Simulation summary

Crystal  Case  Method  Remark  Result
the reaction RuCl2(CO)3* → RuCl2(CO)2* + CO* on Al-terminated RuAl(100) precovered with 5.6 CH3 per nm²  1.07 nm² cell  harmonic transition-state theory on optB88-vdW//rev-vdW-DF2  the same calculation in rev-vdW-DF2 missed its lab check on clean surfaces' barriers; the layer rearranges into a higher form than its reference, and a lower one may exist; any barrier to entering the layer is left out; may be too fast, as any rise to the separated fragments isn't counted  log10 of the reaction probability per collision from the gas (300 °C, if the layer doesn't block it) 0.0
Rh(acac)3* → Rh(acac)2* + acac* on NH-modified Rh(211) (NH coverage 5.6 nm⁻²)  1.78 nm² cell, acac: acetylacetonate  harmonic transition-state theory on optB88-vdW//rev-vdW-DF2  the same calculation in rev-vdW-DF2 missed its lab check on clean surfaces' barriers; any barrier to entering the layer is left out; DFT didn't follow the whole path; may be too fast, as any rise to the separated fragments isn't counted  log10 of the reaction probability per collision from the gas (300 °C, if the layer doesn't block it) -4.2
CH3CH(CH3)OH* → CH3CH(CH3)O* + H* step on an Ir(111) slab with 2.5 Me-amd per nm² already adsorbed  1.61 nm² cell, Me-amd: N,N'-dimethylacetamidinate  harmonic transition-state theory on r2SCAN+rVV10//rev-vdW-DF2  the same calculation in rev-vdW-DF2 missed its lab check on clean surfaces' barriers; any barrier to entering the layer is left out; may be too fast, as any rise to the separated fragments isn't counted  log10 of the reaction probability per collision from the gas (300 °C, if the layer doesn't block it) -1.6
AlI3* → AlI2* + I* step on a NiAl(110) slab with Al/Ni termination and 1.2 iPr-dad per nm² already adsorbed  1.64 nm² cell, iPr-dad: 1,4-diisopropyl-1,4-diazabutadiene  harmonic transition-state theory on RPBE//rev-vdW-DF2  an earlier saddle may be higher; may be too fast, as any rise to the separated fragments isn't counted  log10 of the reaction probability per collision from the gas (300 °C, if the layer doesn't block it) -2.7
reaction Ti(N(CH3)2)4* → Ti(N(CH3)2)3* + N(CH3)2* on Si-terminated C54-TiSi2(111) precovered with 8.8 Si per nm²  1.82 nm² cell  harmonic transition-state theory on RPBE//rev-vdW-DF2  the barrier may be far too high, as the path may not begin at the reactant's lowest pose; the search may have missed a lower arrangement of the layer  log10 of the reaction probability per collision from the gas (300 °C) -19.9
the reaction CH3CH2OH* → CH3CH2O* + H* on Mo(110) precovered with 1.7 C6H6 per nm²  1.75 nm² cell  harmonic transition-state theory on optB88-vdW//rev-vdW-DF2  the same calculation in rev-vdW-DF2 missed its lab check on clean surfaces' barriers; any barrier to entering the layer is left out  log10 of the reaction probability per collision from the gas (300 °C, if the layer doesn't block it) 0.0
SiH3N(CH3)2(ads) → SiH2N(CH3)2(ads) + H(ads) on tetragonal MoSi2(112) (Si termination, Si precoverage 16.9 nm⁻²)  1.24 nm² cell  harmonic transition-state theory on r2SCAN+rVV10//rev-vdW-DF2  the same calculation in rev-vdW-DF2 missed its lab check on clean surfaces' barriers; the layer has a lower arrangement that the search missed; the surface itself rearranges; the layer rearranges into a lower form than its reference; may be too fast, as any rise to the separated fragments isn't counted  log10 of the reaction probability per collision from the gas (300 °C) -4.3
the reaction SiHCl3* → SiCl3* + H* on Si-terminated Mo3Si(110) precovered with 3.0 CO per nm²  1.35 nm² cell  harmonic transition-state theory on optB88-vdW//rev-vdW-DF2  the same calculation in rev-vdW-DF2 missed its lab check on clean surfaces' barriers; any barrier to entering the layer is left out; may be too fast, as any rise to the separated fragments isn't counted  log10 of the reaction probability per collision from the gas (300 °C, if the layer doesn't block it) -0.1
surface reaction HCOOH* → CHOH* + O* over Ru(0001) at a chd coverage of 1.9 per nm²  1.59 nm² cell, chd: 1,3-cyclohexadiene  harmonic transition-state theory on RPBE//rev-vdW-DF2  any barrier to entering the layer is left out  log10 of the reaction probability per collision from the gas (300 °C, if the layer doesn't block it) -13.4
reaction Sc(Me-amd)Cp2* → Sc(cyclo[CCHCHCHCH])(Me-amd)(Cp)* + H* on Al/Sc-terminated Al3Sc(111) precovered with 2.0 Me-amd per nm²  2.03 nm² cell, Me-amd: N,N'-dimethylacetamidinate  harmonic transition-state theory on RPBE//rev-vdW-DF2  may be too fast, as any rise to the separated fragments isn't counted  log10 of the reaction probability per collision from the gas (300 °C, if the layer doesn't block it) -27.9
reaction Ta(CH3)3Cl2* → Ta(CH2)(CH3)2Cl2* + H* on Si-terminated TaSi2(10-12) precovered with 3.9 N(CH3)2 per nm²  1.53 nm² cell  harmonic transition-state theory on RPBE//rev-vdW-DF2  the surface itself rearranges; the layer rearranges into a higher form than its reference, and a lower one may exist; getting through the layer probably has a higher barrier; may be too fast, as any rise to the separated fragments isn't counted  log10 of the reaction probability per collision from the gas (300 °C, if the layer doesn't block it) -49.7
SiCl3OH* → SiCl3* + OH* on tetragonal WSi2(112) (Si-terminated) with 12.9 O/nm² preadsorbed  1.24 nm² cell  harmonic transition-state theory on r2SCAN+rVV10//rev-vdW-DF2  the same calculation in rev-vdW-DF2 missed its lab check on clean surfaces' barriers; the surface itself rearranges; may include a further rebuilding of the surface; only an estimate, as no saddle converged  log10 of the reaction probability per collision from the gas (300 °C, if the layer doesn't block it) -11.6
IrCl(CO)3* ⟶ IrCl(CO)2* + CO* on Al/Ir-terminated IrAl(110) with an H areal density of 7.8 atoms per nm²  1.02 nm² cell  harmonic transition-state theory on rev-vdW-DF2  this method missed its lab check on clean surfaces' barriers; the layer rearranges into a higher form than its reference, and a lower one may exist; may be too fast, as any rise to the separated fragments isn't counted; further bonds break past the saddle  log10 of the reaction probability per collision from the gas (300 °C, if the layer doesn't block it) 0.0
the reaction Al(CH3)2Cl* → Al(CH3)Cl* + CH3* on Al-terminated Al3Ta(110) precovered with 7.2 Br per nm²  1.4 nm² cell  harmonic transition-state theory on optB88-vdW//rev-vdW-DF2  the same calculation in rev-vdW-DF2 missed its lab check on clean surfaces' barriers; the barrier may be far too high, as the path may not begin at the reactant's lowest pose; the surface itself rearranges; counts from the reactant's rearranged layer; the top may be too high, as its layer is in a higher form than the reactant's; may include a further rebuilding of the surface; may be too fast, as any rise to the separated fragments isn't counted  log10 of the reaction probability per collision from the gas (300 °C, if the layer doesn't block it) -11.7
reaction CoCp2* → Co(cyclo[CCHCHCHCH])(Cp)* + H* on Co/Si-terminated CoSi(100) precovered with 1.9 (Cp) per nm²  1.56 nm² cell  harmonic transition-state theory on optB88-vdW//rev-vdW-DF2  the same calculation in rev-vdW-DF2 missed its lab check on clean surfaces' barriers; any barrier to entering the layer is left out; may be too fast, as any rise to the separated fragments isn't counted  log10 of the reaction probability per collision from the gas (300 °C, if the layer doesn't block it) 0.0
reaction Si3H8* → SiH3SiHSiH3* + H* on Si-terminated MnP-type RhSi(011) (axes b < a < c) precovered with 4.4 PF3 per nm²  1.58 nm² cell  harmonic transition-state theory on rev-vdW-DF2  this method missed its lab check on clean surfaces' barriers  log10 of the reaction probability per collision from the gas (300 °C, if the layer doesn't block it) -7.8
formation of SiH2Br* and H* from adsorbed SiH3Br on (010)-oriented ScSi with Sc/Si surface termination (Miller indices for c < a < b)  -  harmonic transition-state theory on rev-vdW-DF2  this method missed its lab check on barriers; it probably has a faster way to split; no saddle was found on the path  log10 of the reaction probability per collision from the gas (300 °C) 0.0
reaction SiH3CH3* → CH3* + SiH3* on Si-terminated IrSi(011) (axes b < a < c) precovered with 4.4 PF3 per nm²  1.57 nm² cell  harmonic transition-state theory on RPBE//rev-vdW-DF2  -  log10 of the reaction probability per collision from the gas (300 °C, if the layer doesn't block it) -31.7
reaction Al(CH3CH(CH2)CH3)3* → Al(CH3CH(CH2)CH3)2* + CH3CH(CH2)CH3* on Al-terminated θ-CuAl2(001) precovered with 1.6 dmap per nm²  1.83 nm² cell, dmap: 1-dimethylamino-2-propoxide  harmonic transition-state theory on r2SCAN+rVV10//rev-vdW-DF2  the same calculation in rev-vdW-DF2 missed its lab check on clean surfaces' barriers; the surface itself rearranges; the layer rearranges into a higher form than its reference, and a lower one may exist; may be too fast, as any rise to the separated fragments isn't counted  log10 of the reaction probability per collision from the gas (300 °C, if the layer doesn't block it) -3.1
the reaction Co(CH2CHCH2)(CO)3* → Co(CO)3* + CH2CHCH2* on Co(0001)  -  harmonic transition-state theory on rev-vdW-DF2  this method missed its lab check on barriers; it probably has a faster way to split  log10 of the reaction probability per collision from the gas (300 °C) 0.0
reaction RuF5* → RuF4* + F* on Ru/Si-terminated CsCl-type RuSi(110) precovered with 4.1 I per nm²  0.97 nm² cell  harmonic transition-state theory on r2SCAN+rVV10//rev-vdW-DF2  the same calculation in rev-vdW-DF2 missed its lab check on clean surfaces' barriers; the layer rearranges into a higher form than its reference, and a lower one may exist; no saddle, as the path falls straight to the products; may be too fast, as any rise to the separated fragments isn't counted  log10 of the reaction probability per collision from the gas (300 °C, if the layer doesn't block it) 0.0
SiH3N(CH3)2(ads) → N(CH3)2(ads) + SiH3(ads) on NbSi2(10-12) (Si termination, I precoverage 5.2 nm⁻²)  1.53 nm² cell  harmonic transition-state theory on rev-vdW-DF2  this method missed its lab check on clean surfaces' barriers; the layer rearranges into a higher form than its reference, and a lower one may exist; may be too fast, as any rise to the separated fragments isn't counted; further bonds break past the saddle  log10 of the reaction probability per collision from the gas (300 °C, if the layer doesn't block it) -12.6
the reaction RhF6* → RhF5* + F* on Al/Rh-terminated RhAl(110) precovered with 15.8 Rh per nm²  1.01 nm² cell  harmonic transition-state theory on RPBE//rev-vdW-DF2  the surface itself rearranges; may be too fast, as any rise to the separated fragments isn't counted  log10 of the reaction probability per collision from the gas (300 °C) 0.0